Computed values

[rev-vdW-DF2] outward F diffusion step at the CoSi2(110) surface terminated by Co and Si, adsorbate density 9.9 F nm⁻² (8/cell), subsurface-to-surface path of the weakest-bound atom between its lowest-energy sites, initial depth up to 2.15 Å, remaining adsorbates on the surface (remark: not checked against measurements; the shallow and deep sites lie at nearly one depth; the layer reconstructs the surface, and other reconstructions may be lower; the saddle leads to a state with another adatom moved; not the effective barrier, as the route passes a lower minimum that would trap the atom): energy of the saddle point relative to the starting site (without zero-point energy) = 0.19 eV